Relaxed structures from a DFT study of N on O's site near the interface of amorphous Al2O3 on amorphous InGaZnO4

They can include metastable forms and reference structures, such as a clean host or a free molecule. Learned potentials proposed many of the starting structures, and made any amorphous part.

A periodic cell (Al52Ga20In20NO157Zn20, charge +2, net moment 1 μB), relaxed in r2SCAN:
270
Lattice="11 0 0 0 11 0 0 0 25.6374" pbc="T T T"
O 0.294 10.094 0.148
Ga 8.373 3.644 0.205
O 7.546 9.534 0.273
In 2.622 3.927 0.57
Zn 3.605 0.437 0.678
O 5.706 7.194 0.704
Zn 6.871 0.296 0.79
In 9.429 9.175 1.018
O 9.05 5.178 1.101
Ga 5.684 5.286 1.082
In 10.985 6.095 1.129
In 3.567 7.556 1.08
O 1.344 7.773 1.099
O 5.738 3.201 1.23
O 3.828 5.422 1.311
O 9.129 2.497 1.5
Zn 0.016 2.591 1.499
O 3.282 9.794 1.67
Zn 1.39 9.795 1.797
O 3.318 2.076 1.881
O 0.995 4.197 2.1
O 5.652 0.261 2.381
O 0.766 0.968 2.399
O 9.559 7.49 2.397
O 8.875 10.615 2.52
Ga 5.258 2.074 2.582
O 6.424 5.55 2.859
Zn 8.426 5.789 2.854
O 4.34 7.693 3.091
Zn 8.764 2.834 3.317
Ga 10.383 0.202 3.392
Ga 2.281 1.603 3.352
O 0.986 6.549 3.489
O 0.346 9.554 3.47
In 4.272 9.826 3.543
O 7.081 2.025 3.632
Ga 1.36 4.747 3.843
Ga 10.637 7.785 3.836
Zn 5.042 4.678 3.971
Zn 2.847 7.037 4.141
In 7.447 10.897 4.166
O 4.589 2.695 4.259
O 9.447 4.375 4.264
O 3.195 5.133 4.33
In 6.122 7.327 4.279
O 2.899 0.227 4.411
O 1.579 2.877 4.472
O 6.082 9.385 4.477
O 9.914 1.47 4.63
O 8.103 6.93 4.871
Ga 6.204 2.483 5.231
O 2.993 8.641 5.181
Zn 1.301 9.497 5.202
Zn 10.771 3.18 5.41
O 6.39 4.286 5.459
O 8.918 10.092 5.547
O 10.818 8.009 5.63
O 0.933 4.838 5.859
In 8.403 5.1 5.915
O 6.674 0.909 5.955
In 2.856 3.8 6.005
O 5.182 6.713 6.078
Zn 3.038 0.382 6.375
In 8.86 8.263 6.632
In 9.92 0.54 6.696
O 0.912 10.643 6.723
Zn 0.435 6.468 6.767
In 3.935 8.074 6.997
O 2.98 2.081 7.182
O 10.178 2.615 7.177
Zn 5.849 5.328 7.332
O 4.284 10.215 7.312
O 9.508 6.277 7.356
O 1.783 7.668 7.624
N 4.068 4.353 7.675
O 7.59 4.369 7.715
O 7.117 8.727 7.694
In 6.488 10.754 7.675
Ga 0.888 9.304 8.023
O 8.514 0.478 8.28
O 3.574 5.335 8.427
O 5.975 1.82 8.505
O 10.152 8.91 8.479
Ga 4.214 2.481 8.589
In 7.983 2.533 8.6
In 0.183 3.018 8.993
Zn 8.55 5.513 9.027
O 4.28 8.203 9.097
O 6.048 6.005 9.226
Ga 3.993 10.087 9.259
O 0.072 0.975 9.423
O 2.027 9.655 9.425
O 3.648 0.918 9.58
Zn 2.219 7.514 9.598
In 6.416 8.086 9.596
O 9.361 3.795 9.716
O 5.888 10.25 9.753
O 1.713 3.848 9.991
Zn 1.788 0.451 10.13
Ga 9.989 7.92 10.08
Ga 4.634 5.327 10.247
O 8.328 7.073 10.204
O 4.464 3.434 10.287
O 0.431 6.851 10.344
In 9.409 0.194 10.393
Zn 5.919 1.182 10.476
O 7.88 1.641 10.628
O 3.138 6.417 10.852
Ga 2.921 2.982 11.247
O 9.766 9.355 11.261
In 1.2 5.322 11.634
O 2.115 1.433 11.717
In 9.052 2.978 11.782
O 3.423 9.388 11.819
O 5.406 5.92 11.945
Zn 7.464 6.368 11.973
Ga 4.235 7.528 11.977
O 5.913 8.465 12.026
O 5.193 1.223 12.246
O 10.913 3.667 12.279
O 10.038 1.001 12.421
O 8.1 4.668 12.472
Zn 5.008 10.329 12.47
O 2.813 4.204 12.58
Ga 0.817 1.252 12.948
Ga 9.796 8.947 13.075
O 8.308 7.786 13.238
Ga 2.277 9.132 13.279
Zn 4.361 4.92 13.403
O 0.536 8.277 13.378
O 3.251 7.388 13.505
Ga 5.957 2.041 13.656
O 7.829 2.225 13.726
O 0.569 5.61 13.652
Ga 6.695 8.466 13.808
O 1.448 10.753 13.835
O 5.865 3.84 14.007
Al 10.993 4.011 14.087
Al 7.705 4.136 14.101
O 6.271 10.23 14.094
O 0.661 2.362 14.372
O 9.501 10.019 14.541
Al 0.629 7.006 14.63
In 9.322 1.132 14.806
O 9.371 3.857 14.89
O 7.418 5.644 15.07
O 3.076 9.286 15.081
O 4.103 5.727 15.321
Al 3.617 7.555 15.313
O 5.708 7.658 15.252
O 5.338 1.497 15.356
O 10.186 7.292 15.584
Al 1.881 10.482 15.572
O 1.95 6.811 15.735
Al 6.188 10.98 15.69
O 3.016 3.408 15.756
Al 5.785 5.77 15.863
O 0.638 4.271 16.022
Al 2.429 5.073 16.039
Al 8.634 6.539 16.046
Al 9.8 9.034 16.017
Al 1.341 2.531 16.073
O 7.84 0.365 16.229
O 2.187 1.017 16.279
O 8.164 8.302 16.336
Al 4.574 2.818 16.35
O 0.43 9.722 16.353
O 10.472 1.909 16.567
Al 9.764 3.623 16.709
O 5.707 4.163 16.779
O 5.517 9.805 16.81
Al 6.499 8.272 16.945
O 8.911 5.211 17.218
O 8.037 2.88 17.271
O 3.931 7.71 17.276
O 6.624 6.444 17.402
Al 7.24 4.403 17.642
O 2.702 10.218 17.717
Al 7.897 1.216 17.781
O 2.489 5.239 17.815
Al 4.156 9.358 17.83
O 4.264 1.976 17.86
Al 2.62 1.091 18.109
O 1.516 2.61 18.058
Al 0.958 9.632 18.058
Al 2.699 6.908 18.3
O 10.31 3.563 18.532
O 6.469 0.595 18.627
Al 10.862 1.824 18.636
Al 1.144 4.345 18.64
O 1.361 8.005 18.563
O 10.169 9.135 18.557
O 6.749 8.562 18.721
O 9.291 0.872 18.803
O 0.837 0.237 18.858
O 0.113 5.79 18.92
Al 7.205 6.849 19.168
Al 9.445 5.093 19.257
Al 10.69 7.487 19.286
Al 5.089 1.589 19.399
O 7.452 4.81 19.357
O 8.939 6.884 19.379
O 4.538 9.407 19.623
Al 9.466 10.337 19.646
Al 6.378 10.04 19.762
O 3.355 0.95 19.85
O 3.44 6.781 19.912
O 1.904 4.277 20.317
O 5.906 2.911 20.387
O 5.938 6.469 20.368
O 0.465 1.927 20.518
O 7.985 10.19 20.515
Al 0.958 0.235 20.733
Al 4.804 7.82 20.718
Al 6.128 4.714 20.792
O 5.591 0.445 20.862
Al 3.794 10.558 20.91
O 9.758 4.712 20.983
Al 2.943 5.528 21.046
O 0.12 7.53 21.009
O 2.091 9.875 20.968
O 10.451 10.401 21.079
Al 1.337 3.061 21.462
O 6.123 8.859 21.472
Al 6.498 1.809 21.715
O 4.359 4.638 21.663
Al 0.048 5.81 21.835
Al 1.679 8.18 21.79
O 3.593 8.204 22.02
Al 7.556 9.594 22.11
O 8.167 2.333 22.206
O 1.816 6.299 22.158
O 7.161 4.877 22.318
O 2.728 2.432 22.435
Al 8.829 4.159 22.409
O 0.508 4.008 22.646
O 3.953 10.917 22.726
O 0.94 0.46 22.834
Al 10.485 10.08 22.8
Al 4.117 3.421 22.928
O 9 8.966 22.911
O 7.057 0.096 23.08
O 5.578 2.431 23.121
O 9.816 5.965 23.117
Al 2.593 0.856 23.266
O 0.734 8.833 23.272
Al 4.152 7.897 23.645
Al 8.365 1.371 23.711
O 5.011 6.416 23.688
Al 6.569 5.741 23.761
Al 9.252 7.428 23.799
Al 5.387 10.809 23.766
O 9.782 0.354 23.993
O 9.292 3.608 24.15
Al 0.068 3.872 24.306
O 7.574 7.136 24.281
O 5.38 9.109 24.265
O 4.008 3.447 24.706
Al 0.478 0.661 24.752
O 2.832 8.106 24.77
O 2.296 0.613 24.945
Al 1.041 8.437 25.011
Al 5.694 2.67 25.055
O 6.67 4.556 25.131
O 5.209 0.807 25.23
O 7.463 1.944 25.156
O 0.451 2.385 25.223
O 1 5.022 25.247
O 10.254 7.739 25.238
Al 6.564 8.231 25.26

A periodic cell (Al52Ga20In20NO157Zn20, charge +3), relaxed in r2SCAN:
270
Lattice="11 0 0 0 11 0 0 0 25.6374" pbc="T T T"
O 0.279 10.1 0.144
Ga 8.362 3.648 0.197
O 7.537 9.544 0.269
In 2.614 3.952 0.553
Zn 3.588 0.442 0.663
O 5.715 7.205 0.71
Zn 6.87 0.304 0.797
In 9.416 9.187 1.006
O 9.05 5.18 1.095
Ga 5.685 5.299 1.069
In 10.971 6.117 1.104
In 3.575 7.57 1.065
O 1.344 7.783 1.093
O 5.731 3.208 1.241
O 3.83 5.437 1.292
O 9.107 2.5 1.504
Zn 10.992 2.617 1.479
O 3.27 9.815 1.68
Zn 1.377 9.786 1.783
O 3.321 2.072 1.886
O 0.975 4.214 2.086
O 5.665 0.268 2.418
O 0.738 0.979 2.365
O 9.541 7.509 2.401
O 8.839 10.625 2.521
Ga 5.239 2.082 2.589
Zn 8.43 5.8 2.84
O 6.434 5.564 2.857
O 4.354 7.711 3.08
Ga 2.247 1.582 3.314
Zn 8.728 2.853 3.308
Ga 10.354 0.229 3.359
O 0.973 6.586 3.48
O 0.328 9.586 3.463
In 4.269 9.842 3.54
O 7.045 2.058 3.659
Ga 1.325 4.78 3.815
Ga 10.628 7.819 3.83
Zn 5.054 4.699 3.934
Zn 2.839 7.055 4.101
O 3.189 5.146 4.226
In 7.418 10.914 4.172
O 4.558 2.721 4.285
O 9.405 4.384 4.271
In 6.121 7.347 4.276
O 2.887 0.253 4.428
O 1.55 2.85 4.441
O 6.053 9.403 4.536
O 9.899 1.476 4.627
O 8.088 6.946 4.895
O 2.986 8.667 5.142
Zn 1.311 9.558 5.173
Ga 6.175 2.499 5.259
Zn 10.744 3.203 5.394
O 6.334 4.303 5.509
O 10.825 8.042 5.628
O 8.878 10.1 5.571
In 2.902 3.743 5.825
O 0.939 4.832 5.792
In 8.363 5.109 5.921
O 6.662 0.932 5.984
O 5.167 6.72 6.083
Zn 3.075 0.432 6.378
In 8.873 8.253 6.628
In 9.934 0.539 6.674
Zn 0.467 6.465 6.712
O 0.956 10.675 6.733
In 3.954 8.148 6.939
O 3.29 2.193 7.159
O 10.191 2.613 7.176
O 9.544 6.255 7.333
O 4.298 10.257 7.326
N 3.883 4.823 7.438
Zn 5.836 5.322 7.393
O 1.808 7.67 7.588
O 7.124 8.681 7.7
In 6.545 10.712 7.663
O 7.586 4.382 7.754
Ga 0.899 9.294 8
O 8.55 0.467 8.277
O 3.151 5.324 8.272
O 10.165 8.903 8.475
O 6.051 1.75 8.598
In 8.031 2.525 8.601
Ga 4.293 2.236 8.699
In 0.194 3.002 8.99
Zn 8.67 5.494 9.011
O 4.283 8.18 9.046
O 5.934 5.989 9.255
Ga 4.002 10.027 9.276
O 0.126 0.958 9.407
O 2.016 9.6 9.436
O 3.602 0.814 9.625
Zn 2.226 7.501 9.578
In 6.416 8.046 9.602
O 9.39 3.778 9.727
O 5.911 10.196 9.741
O 1.693 3.87 9.988
O 4.372 3.466 10.128
Ga 9.996 7.908 10.074
Zn 1.765 0.344 10.226
O 8.332 7.038 10.184
O 0.441 6.837 10.333
In 9.483 0.171 10.388
Ga 4.663 5.31 10.385
Zn 6.117 1.008 10.561
O 7.97 1.614 10.633
O 3.171 6.423 10.839
Ga 2.878 2.982 11.209
O 9.778 9.33 11.265
O 2.122 1.431 11.73
In 1.202 5.34 11.653
In 9.091 2.959 11.815
O 3.412 9.39 11.831
O 5.424 5.902 12.019
Zn 7.508 6.362 11.998
Ga 4.239 7.528 12.009
O 5.906 8.456 12.03
O 5.228 1.216 12.229
O 10.931 3.695 12.293
O 10.084 0.99 12.41
O 2.875 4.226 12.509
O 8.101 4.643 12.466
Zn 4.96 10.331 12.539
Ga 0.843 1.24 12.988
Ga 9.802 8.943 13.089
O 8.307 7.789 13.232
Ga 2.269 9.119 13.301
O 0.535 8.264 13.388
Zn 4.358 4.895 13.474
O 3.237 7.376 13.515
Ga 5.978 2.021 13.665
O 7.853 2.205 13.725
O 0.628 5.605 13.681
Ga 6.694 8.461 13.817
O 1.466 10.744 13.862
O 5.88 3.816 14.013
Al 0.008 4.019 14.108
Al 7.713 4.131 14.107
O 6.261 10.227 14.099
O 0.702 2.386 14.373
O 9.502 10.012 14.553
Al 0.635 7.007 14.657
In 9.319 1.117 14.841
O 9.379 3.861 14.889
O 7.418 5.647 15.063
O 3.103 9.284 15.079
O 4.109 5.727 15.333
Al 3.627 7.554 15.329
O 5.706 7.657 15.254
O 5.334 1.489 15.356
O 10.182 7.284 15.594
Al 1.912 10.472 15.608
Al 6.182 10.975 15.704
O 3.023 3.419 15.751
O 1.959 6.821 15.76
Al 5.794 5.773 15.877
O 0.638 4.275 16.038
Al 9.804 9.029 16.039
Al 1.35 2.535 16.081
Al 2.426 5.077 16.055
Al 8.625 6.536 16.06
O 7.833 0.352 16.24
O 2.202 1.027 16.28
O 8.159 8.303 16.333
Al 4.576 2.816 16.355
O 0.441 9.711 16.351
O 10.476 1.906 16.553
Al 9.767 3.619 16.713
O 5.713 4.161 16.78
O 5.513 9.8 16.817
Al 6.501 8.274 16.956
O 8.905 5.2 17.22
O 8.038 2.867 17.266
O 3.939 7.704 17.285
O 6.633 6.448 17.402
Al 7.242 4.385 17.651
O 2.699 10.209 17.688
Al 7.893 1.208 17.791
O 2.494 5.235 17.826
Al 4.154 9.352 17.839
O 4.265 1.977 17.862
Al 2.62 1.09 18.112
O 1.514 2.609 18.058
Al 0.955 9.626 18.06
Al 2.699 6.905 18.308
O 10.306 3.554 18.534
O 10.162 9.129 18.54
O 6.464 0.592 18.632
Al 1.143 4.343 18.644
O 1.362 8.005 18.572
Al 10.864 1.821 18.65
O 6.75 8.561 18.728
O 9.296 0.863 18.799
O 0.844 0.233 18.854
O 0.109 5.786 18.913
Al 7.204 6.846 19.173
Al 9.443 5.089 19.259
Al 10.688 7.481 19.285
Al 5.085 1.586 19.404
O 7.449 4.803 19.361
O 8.938 6.88 19.375
O 4.532 9.404 19.624
Al 9.459 10.326 19.642
O 3.353 0.94 19.847
Al 6.373 10.036 19.77
O 3.438 6.778 19.918
O 1.9 4.276 20.32
O 5.899 2.907 20.392
O 5.935 6.465 20.369
O 0.462 1.922 20.516
O 7.982 10.193 20.519
Al 0.956 0.229 20.732
Al 4.802 7.816 20.719
Al 6.12 4.71 20.794
O 5.584 0.44 20.866
Al 3.792 10.553 20.916
O 9.753 4.712 20.985
O 0.116 7.525 21.007
O 2.089 9.873 20.969
Al 2.94 5.526 21.052
O 10.451 10.391 21.07
Al 1.333 3.058 21.46
O 6.121 8.858 21.471
Al 6.492 1.804 21.718
O 4.357 4.638 21.671
Al 0.047 5.807 21.837
Al 1.675 8.178 21.787
O 3.59 8.207 22.018
Al 7.551 9.595 22.113
O 8.16 2.333 22.204
O 1.814 6.3 22.162
O 7.155 4.875 22.319
O 2.723 2.428 22.433
Al 8.819 4.152 22.403
O 0.505 4.007 22.642
O 3.947 10.917 22.732
O 0.929 0.46 22.829
Al 10.48 10.082 22.795
Al 4.112 3.414 22.927
O 8.996 8.968 22.912
O 7.052 0.1 23.081
O 5.571 2.422 23.128
O 9.822 5.963 23.124
Al 2.582 0.853 23.262
O 0.728 8.834 23.267
Al 4.151 7.906 23.64
Al 8.357 1.374 23.71
O 5.008 6.425 23.701
Al 6.565 5.745 23.757
Al 9.251 7.429 23.793
Al 5.383 10.817 23.77
O 9.774 0.358 23.99
O 9.282 3.609 24.147
Al 0.057 3.885 24.298
O 7.574 7.137 24.279
O 5.378 9.116 24.263
Al 0.463 0.671 24.746
O 4.002 3.444 24.707
O 2.832 8.125 24.768
O 2.28 0.618 24.941
Al 1.039 8.446 25.002
Al 5.686 2.67 25.06
O 6.663 4.56 25.132
O 5.206 0.806 25.245
O 7.455 1.948 25.158
O 0.44 2.397 25.216
O 0.994 5.034 25.236
O 10.25 7.742 25.238
Al 6.563 8.236 25.251

A periodic cell (Al52Ga20In20NO157Zn20, charge +3, net moment 2 μB), relaxed in r2SCAN:
270
Lattice="11 0 0 0 11 0 0 0 25.6374" pbc="T T T"
O 0.286 10.087 0.148
Ga 8.367 3.636 0.196
O 7.537 9.533 0.279
In 2.621 3.95 0.558
Zn 3.598 0.433 0.67
O 5.71 7.196 0.711
Zn 6.866 0.296 0.797
In 9.421 9.175 1.008
O 9.054 5.17 1.085
Ga 5.689 5.291 1.078
In 10.973 6.103 1.091
In 3.575 7.562 1.08
O 1.344 7.767 1.099
O 5.733 3.21 1.248
O 3.833 5.428 1.326
O 9.12 2.496 1.505
Zn 0.005 2.622 1.486
O 3.277 9.802 1.683
Zn 1.384 9.77 1.789
O 3.332 2.071 1.892
O 0.988 4.227 2.094
O 5.663 0.273 2.416
O 0.737 0.965 2.356
O 9.565 7.481 2.399
O 8.853 10.61 2.522
Ga 5.243 2.085 2.6
Zn 8.446 5.78 2.836
O 6.453 5.57 2.858
O 4.367 7.704 3.096
Ga 2.244 1.56 3.3
Zn 8.755 2.845 3.313
Ga 10.367 0.209 3.367
O 1.023 6.581 3.519
O 0.339 9.567 3.468
In 4.275 9.839 3.547
O 7.06 2.062 3.648
Ga 1.358 4.774 3.832
Ga 10.645 7.792 3.83
Zn 5.093 4.714 3.962
Zn 2.877 7.046 4.144
In 7.439 10.917 4.167
O 4.584 2.726 4.319
O 9.443 4.386 4.266
O 3.229 5.131 4.32
In 6.157 7.365 4.273
O 2.9 0.249 4.413
O 1.558 2.848 4.414
O 6.073 9.416 4.523
O 9.907 1.473 4.617
O 8.117 6.95 4.907
O 2.997 8.67 5.167
Zn 1.288 9.495 5.2
Ga 6.222 2.506 5.261
Zn 10.773 3.192 5.391
O 6.389 4.31 5.501
O 10.83 8.015 5.628
O 8.904 10.094 5.564
In 2.937 3.661 5.823
O 0.997 4.802 5.83
In 8.416 5.11 5.926
O 6.713 0.939 5.98
O 5.208 6.762 6.072
Zn 3.02 0.374 6.373
In 8.883 8.257 6.64
In 9.918 0.55 6.678
Zn 0.499 6.453 6.722
O 0.938 10.666 6.723
In 3.944 8.118 6.971
O 3.129 2.129 7.161
O 10.176 2.625 7.16
Zn 5.885 5.414 7.344
O 9.578 6.258 7.347
O 4.294 10.251 7.316
N 3.981 4.622 7.564
O 1.788 7.7 7.606
O 7.138 8.701 7.721
In 6.521 10.73 7.66
O 7.594 4.42 7.757
Ga 0.887 9.317 8.024
O 3.214 5.451 8.061
O 8.523 0.49 8.275
O 5.992 1.817 8.538
O 10.153 8.92 8.486
Ga 4.226 2.337 8.65
In 7.994 2.549 8.597
In 0.194 2.997 8.972
Zn 8.692 5.501 9.019
O 4.282 8.213 9.071
O 5.917 6.008 9.236
Ga 3.995 10.072 9.261
O 0.104 0.95 9.38
O 2.021 9.632 9.441
O 3.6 0.872 9.603
Zn 2.24 7.515 9.588
In 6.411 8.073 9.619
O 9.392 3.775 9.721
O 5.897 10.244 9.734
O 1.692 3.854 9.983
Ga 9.996 7.915 10.081
Zn 1.758 0.387 10.202
O 4.386 3.469 10.175
O 8.334 7.04 10.19
O 0.451 6.852 10.342
In 9.443 0.18 10.364
Ga 4.715 5.297 10.42
Zn 6.036 1.089 10.518
O 7.922 1.636 10.617
O 3.198 6.399 10.811
Ga 2.877 2.983 11.223
O 9.76 9.343 11.257
In 1.19 5.325 11.641
O 2.119 1.429 11.735
In 9.081 2.952 11.801
O 3.408 9.387 11.829
O 5.444 5.915 12.039
Zn 7.536 6.369 12.008
Ga 4.234 7.534 11.992
O 5.905 8.467 12.005
O 5.205 1.229 12.227
O 10.931 3.669 12.291
O 10.068 0.985 12.368
O 2.852 4.228 12.528
O 8.107 4.642 12.466
Zn 4.962 10.341 12.511
Ga 0.818 1.236 12.969
Ga 9.796 8.965 13.08
O 8.303 7.805 13.232
Ga 2.261 9.12 13.293
O 0.524 8.27 13.38
Zn 4.347 4.9 13.476
O 3.235 7.371 13.501
Ga 5.969 2.022 13.66
O 7.845 2.202 13.718
O 0.578 5.607 13.659
Ga 6.683 8.467 13.805
O 1.451 10.744 13.851
O 5.874 3.818 14.007
Al 10.992 4.01 14.105
Al 7.706 4.129 14.104
O 6.249 10.231 14.091
O 0.648 2.354 14.38
O 9.498 10.029 14.547
Al 0.618 7.004 14.641
In 9.315 1.135 14.851
O 9.365 3.845 14.895
O 7.417 5.648 15.058
O 3.084 9.278 15.072
O 5.701 7.658 15.245
O 4.104 5.727 15.334
Al 3.615 7.551 15.319
O 5.329 1.492 15.353
O 10.173 7.288 15.59
Al 1.896 10.473 15.596
O 3.014 3.414 15.744
O 1.947 6.811 15.736
Al 6.175 10.976 15.698
Al 5.791 5.774 15.87
O 0.633 4.27 16.016
Al 2.418 5.073 16.049
Al 9.796 9.034 16.026
Al 1.339 2.53 16.079
Al 8.618 6.541 16.061
O 7.826 0.357 16.24
O 2.193 1.023 16.277
O 8.154 8.31 16.33
Al 4.569 2.817 16.352
O 0.43 9.714 16.351
O 10.47 1.906 16.576
Al 9.757 3.619 16.72
O 5.708 4.162 16.775
O 5.505 9.8 16.811
Al 6.496 8.278 16.951
O 8.901 5.202 17.218
O 8.032 2.868 17.274
O 3.927 7.704 17.278
O 6.631 6.45 17.395
Al 7.236 4.387 17.651
O 2.694 10.21 17.692
Al 7.886 1.206 17.795
O 2.482 5.236 17.819
Al 4.148 9.351 17.838
O 4.26 1.978 17.86
Al 2.615 1.089 18.11
O 1.511 2.611 18.056
Al 0.95 9.626 18.059
Al 2.695 6.904 18.309
O 10.304 3.559 18.537
O 6.457 0.589 18.633
Al 10.858 1.82 18.644
O 1.359 8.003 18.568
O 10.162 9.131 18.552
Al 1.141 4.341 18.651
O 6.743 8.561 18.725
O 9.288 0.864 18.805
O 0.839 0.233 18.854
O 0.108 5.786 18.922
Al 7.199 6.847 19.172
Al 9.44 5.091 19.261
Al 10.686 7.483 19.288
Al 5.08 1.586 19.404
O 7.444 4.806 19.359
O 8.934 6.881 19.374
O 4.527 9.402 19.625
Al 9.457 10.328 19.648
O 3.349 0.941 19.847
Al 6.369 10.035 19.771
O 3.436 6.776 19.918
O 1.905 4.271 20.321
O 5.897 2.906 20.392
O 5.932 6.465 20.37
O 0.463 1.921 20.517
O 7.978 10.189 20.52
Al 0.954 0.228 20.73
Al 4.798 7.815 20.722
Al 6.119 4.71 20.795
O 5.58 0.44 20.868
Al 3.789 10.554 20.917
O 9.748 4.712 20.986
O 0.113 7.525 21.011
O 2.087 9.872 20.972
Al 2.939 5.524 21.054
O 10.448 10.395 21.077
Al 1.337 3.054 21.461
O 6.117 8.857 21.473
Al 6.49 1.804 21.719
O 4.356 4.637 21.673
Al 0.043 5.805 21.838
Al 1.673 8.176 21.79
O 3.587 8.2 22.023
Al 7.55 9.591 22.115
O 8.159 2.328 22.205
O 1.81 6.296 22.162
O 7.154 4.872 22.321
O 2.724 2.425 22.439
Al 8.819 4.147 22.404
O 0.504 4.003 22.639
O 3.945 10.913 22.734
O 0.929 0.457 22.84
Al 10.481 10.08 22.8
Al 4.113 3.413 22.931
O 8.996 8.964 22.914
O 7.052 0.095 23.085
O 5.571 2.421 23.13
O 9.82 5.957 23.127
Al 2.583 0.849 23.269
O 0.73 8.831 23.272
Al 4.149 7.9 23.645
Al 8.359 1.369 23.713
O 5.007 6.419 23.703
Al 6.564 5.74 23.76
Al 9.249 7.425 23.794
Al 5.382 10.813 23.771
O 9.774 0.352 24
O 9.286 3.597 24.145
Al 0.061 3.871 24.295
O 7.573 7.132 24.282
O 5.377 9.111 24.268
O 4.007 3.446 24.712
Al 0.466 0.663 24.755
O 2.833 8.114 24.777
O 2.285 0.613 24.949
Al 1.042 8.439 25.005
Al 5.69 2.67 25.063
O 6.664 4.553 25.134
O 5.208 0.804 25.245
O 7.457 1.944 25.162
O 0.445 2.39 25.222
O 1.002 5.021 25.231
O 10.251 7.734 25.238
Al 6.561 8.229 25.255
